Calculated properties

## pristine Ir(111) slab, band of the skeletal bend at CH bonded to two C and Ir (mixed with the antisymmetric Ir-C stretch of CH bonded to two C and Ir; the 3rd highest in wavenumber of 4 such; one mode per cell) at the reacting site after the step RuCp2 → Ru(C5H5)* + C5H5*, 1.0 nm² cell
PBEsol results
remark: not checked against measurements; the product may have lower forms
IR intensity per cell with the field normal to the surface: 0.0 km/mol

## unsupported 6-cation-layer slab model of the rutile (P42/mnm) GeO<sub>2</sub> (100) surface, 2×2 cell, with 3 HF taken up on each face per 51 Å² cell
r2SCAN+rVV10 results
remark: not checked against measurements
diagonal component of the surface stress tensor along the 5.75 Å cell edge (tension positive): 0.68 N/m
τ<sub>⊥</sub> (surface stress normal to the 5.75 Å cell edge, tension positive): -0.99 N/m
magnitude of the surface shear stress along the 5.75 Å cell edge: 0.20 N/m

## ordered Hf<sub>0.5</sub>Zr<sub>0.5</sub>O<sub>2</sub> (space group Pc, #7), nearest-neighbor Al<sub>Zr</sub>–Y<sub>Zr</sub> pair, polar orthorhombic phase, Hf and Zr in alternate (001) planes, charge -1, spin 1/2, about C1 symmetry, nucleus: O with 1 Al at 2.00 Å, 1 Zr at 2.06 Å and 1 Hf at 2.17 Å, 2.3 Å from the atom with the most spin
HSE06 results
remark: this charge is never the stable one
principal component of A(¹⁷O) with the smallest absolute value: -9.99 MHz
intermediate-magnitude principal value of the ¹⁷O hyperfine tensor: -10.7 MHz
¹⁷O A-tensor eigenvalue of largest magnitude: -123 MHz
core correction A<sub>1c</sub> to the ¹⁷O Fermi-contact hyperfine coupling: 32.0 MHz

## zinc-blende gallium arsenide (space group F-43m, #216), nearest-neighbor B<sub>Ga</sub>–v<sub>Ga</sub> pair, charge -2, spin 1/2, about Cs symmetry, nucleus: As with 1 B at 2.13 Å and 2 Ga at 2.50 Å, with the most spin
DD-PBE0 on HSE06 geometries results
remark: the isotropic part lacks core polarization
⁷⁵As isotropic hyperfine coupling constant a<sub>iso</sub>: 215 MHz
axial hyperfine interaction parameter b for ⁷⁵As (where A∥ = a + 2b): 158 MHz

## SiH<sub>3</sub>SiH<sub>2</sub>SiH<sub>2</sub>* dissociation to SiH<sub>2</sub>SiH<sub>2</sub>* and SiH<sub>3</sub>* on the mixed Ni/Si termination of NiSi(010) (b < a < c setting)
harmonic transition-state theory on rev-vdW-DF2 results
remark: this method missed its lab check on barriers; a pose with a barely broken bond is lower
log10 of the reverse reaction rate per site in s⁻¹ at unit coverages and 300 °C: 5.2

## Ru (space group P63/mmc), W-H pair (W on Ru's site and interstitial H), 96-site supercell, 4.51 Å apart, sharing 1 host neighbour, H beside 6 Ru
r2SCAN results
change in relaxation volume upon pair formation: 0.0 Å³
largest shift in position of any host atom: 0.05 Å
W Bader charge: 0.88 e
nearest W–Ru separation: 2.63 Å
W off-site displacement: 0.01 Å
H Bader charge: -0.20 e

## ZrO<sub>2</sub> (polar orthorhombic Pca2₁) doped with La on 6.25% of the cation sublattice and charge-balanced by vacancies on 1.56% of O sites, (001) film at -1% biaxial strain, one quasi-random Zr30La2O63 cell, uniform polarization reversal with the polar and spacer layers swapping roles
r2SCAN results
remark: the same calculation in r2SCAN+rVV10 missed its lab check; real films switch at far lower fields
intrinsic E<sub>c</sub> from the steepest slope of the path (forward): 8.2 MV/cm
backward-switching intrinsic E<sub>c</sub>, from the steepest gradient of the energy–polarization path: 2.2 MV/cm

## amorphous In-Zn-O with In:Zn = 1:3, Zn atom (bonded to 4 O; 3.71 Å from the defect) at an O vacancy holding one H (charge +1; as H on metal; the missing O was bonded to 4 Zn; nearest metals Zn at 1.9 Å, Zn at 2.0 Å, Zn at 2.1 Å, Zn at 2.7 Å and Zn at 3.4 Å)
HSE06 on r2SCAN geometries results
remark: such values missed their lab check; a learned potential made the glass
⁶⁷Zn quadrupolar coupling constant C_Q: -24.7 MHz

## amorphous In-Ga-Zn oxide (In:Ga:Zn = 1:1:4), O atom (bonded to 1 In, 1 Ga and 1 Zn; 3.72 Å from the defect) at an O vacancy with one H 3.4 Å away (charge -1; as H on metal; the missing O was bonded to 1 Ga and 2 Zn; the metals nearest to the vacant site are Zn at 1.6 Å, Zn at 1.7 Å, Zn at 2.1 Å, Zn at 2.2 Å and Zn at 3.3 Å)
r2SCAN results
remark: such values missed their lab check; a learned potential made the glass; it may ionize in a larger cell; metals trap two of the electrons, and in HSE06 such forms are almost never as stable as charge +1; includes a lasting rearrangement of the glass
C_Q(¹⁷O): 4.91 MHz
EFG asymmetry parameter η: 0.33

## 6-atom indium cluster on the (111) surface of silver, lowest flat-lying form
r2SCAN+rVV10 results
min. d(In–In), intracluster: 3.04 Å
d<sub>min</sub> to surface Ag: 2.77 Å
Bader net charge on the supported cluster (positive = electron-deficient): 1.07 e
net spin magnetization of the cluster by Hirshfeld partitioning: 0.0 Bohr magnetons
E<sub>adh</sub> (vs. isolated cluster at its as-adsorbed geometry, positive if bound): 8.30 eV

## adsorbed Ni monomer on compressively strained Pt(111) (1.5%, biaxial)
r2SCAN+rVV10 results
shortest distance to an Pt atom at the most stable adsorption site: 2.43 Å
height above the topmost atom of the clean surface at the most stable adsorption site: 1.87 Å
Bader charge in the most favourable adsorption site: 0.54 e
abs(m<sub>s</sub>) of the adatom from Hirshfeld partitioning, lowest-energy adsorption site: 1.30 Bohr magnetons
E<sub>hcp</sub> − E<sub>fcc</sub>: 0.026 eV

## Si(NHSiH<sub>3</sub>)<sub>2</sub>(NH<sub>2</sub>)-NHSiH<sub>3</sub> + H<sub>3</sub>O⁺ acid hydrolysis reaction in water (Si–N cleavage, silicon nitride cluster model), 3 further explicit waters, etchant at 1 mol/L, associative path
ωB97M-V/SMD//B3LYP-D4 results
remark: this method missed its lab check
ΔE(INT4, adduct) vs. separated reactants: -111.5 kJ/mol